Calculated properties

m-HfO₂, Si_Hf–V_O pair, charge -1, spin 1/2, on the O site with 3 Hf at a mean 2.08 Å, about C1 symmetry, nucleus: Hf with 6 O at 2.02 to 2.27 Å and 1 Si at 2.75 Å, 2.75 Å from the atom with the most spin by DD-PBE0 on HSE06 geometries (remark: the isotropic part lacks core polarization) -> A_iso(¹⁷⁷Hf) 42.8 MHz, dipolar ¹⁷⁷Hf hyperfine coupling constant T (A∥ = a_iso + 2T) 8.27 MHz
HfZrO₄ in Pc, #7, Cu_Hf center, polar orthorhombic phase, Hf and Zr in alternate (001) planes, charge +2, spin 3/2, about C1 symmetry, nucleus: Hf with 7 O at 2.04 to 2.21 Å, 3.64 Å from the atom with the most spin by PBEsol on HSE06 geometries (remark: hardly checked against measurements for such a metal; a lower, rearranged state exists; the isotropic part lacks core polarization) -> A_iso(¹⁷⁷Hf) -7.38 MHz, dipolar ¹⁷⁷Hf hyperfine coupling constant T (A∥ = a_iso + 2T) 0.10 MHz
hafnon (HfSiO₄), V_O–V_Si pair, charge -1, spin 1/2, about C1 symmetry, nucleus: Hf with 8 O at 1.92 to 2.37 Å, 4.48 Å from the atom with the most spin by DD-PBE0 on HSE06 geometries (remark: this charge is never the stable one; the isotropic part lacks core polarization) -> A_iso(¹⁷⁷Hf) 5.31 MHz, dipolar ¹⁷⁷Hf hyperfine coupling constant T (A∥ = a_iso + 2T) 0.61 MHz